## C9H13N3O (P-1)
HSE06 results
theoretical minimum vertical gap between the valence and conduction bands: 4.17 eV
theoretical band gap with SOC: 4.17 eV

## Au2 Ga1 Sn8 (C2/m)
r2SCAN results
plasma frequency: 5.43 eV
Fermi velocity vF (rms): 8.44 ×10⁵ m/s
resistivity–mean free path product (ρλ): 15.1 ×10⁻¹⁶ Ω m²
ħω_p,min: 4.75 eV
maximum Drude plasma frequency: 5.85 eV
ρ0λ along the best axis: 13.8 ×10⁻¹⁶ Ω m²

## ordered Ta0.5Nb0.5Mo (P4/mmm)
r2SCAN results
product of resistivity and electron mean free path along the least favourable axis: 6.87 ×10⁻¹⁶ Ω m²

## Mg1 O6 Ra2 W1 (Fm-3m)
r2SCAN + SOC results
spin-orbit-induced spin splitting in the valence band: 0.00 meV
VB spin-splitting coefficient α: 0.00 eV Å
magnitude of the conduction-band spin splitting: 0.00 meV
CB spin-splitting coefficient α: 0.00 eV Å

## Cl5 Li1 Rb1 Y1 (C2/c)
r2SCAN+rVV10 results
Vzz at the Rb nucleus: 4.74 ×10²¹ V/m²
quadrupole asymmetry parameter for rubidium: 0.36
Rb quadrupolar coupling constant CQ (absolute value): 15.3 MHz
highest Rb NQR frequency: 7.82 MHz
Vzz at the Li nucleus: 0.034 ×10²¹ V/m²
quadrupole asymmetry parameter for lithium: 0.91

## Ba1 Ga2 Zn4 (Cmmm)
r2SCAN results
Vzz at the Ba nucleus: 1.78 ×10²¹ V/m²
quadrupole asymmetry parameter for barium: 0.95
Ba quadrupolar coupling constant CQ (absolute value): 10.1 MHz
highest Ba NQR frequency: 5.79 MHz
Vzz at the Ga nucleus: 4.06 ×10²¹ V/m²
quadrupole asymmetry parameter for gallium: 0.13

## KLiTe (P4/nmm)
r2SCAN+rVV10 results
bulk modulus B: 22 GPa

## Ca1 La2 Ni2 Pt7 (R-3m)
r2SCAN results
maximum spin moment within an atomic sphere: 0.64 μB

## Sr2YNi9 (R-3m)
r2SCAN results
mean Sr Bader volume: 16.2 Å3
mean Y Bader volume: 14.5 Å3
mean Ni Bader volume: 14.6 Å3

## ordered K2AuSb0.5As0.5 (Amm2)
r2SCAN+rVV10 shifted to the HSE06 gap results
theoretical absorption threshold measured from the band-gap energy: 0.43 eV
photon energy at which the direct absorption coefficient reaches 10 μm⁻¹: 2.40 eV
direct absorption coefficient at 589 nm: 1.6 per μm
ideal solar conversion efficiency of a 0.5 micron thick PV cell without phonon-assisted absorption: 20.3 %

## Au1 Pt1 Sb1 (C2/m)
r2SCAN results
n(Sb 5p) per atom summed over filled states: 3.1
mean energy of the filled antimony 5p states measured from the Fermi level: -4.21 eV

## Be2 F8 Mn1 Sr1 (C2/m)
r2SCAN+U shifted to the HSE06 gap results
photon energy at which the direct absorption coefficient reaches 1 μm⁻¹: 8.25 eV
theoretical absorption threshold measured from the band-gap energy: 2.31 eV
photon energy at which the direct absorption coefficient reaches 10 μm⁻¹: 9.75 eV
direct absorption coefficient at 589 nm: 0.00 per μm
ideal solar conversion efficiency of a 0.5 micron thick PV cell without phonon-assisted absorption: 0.0 %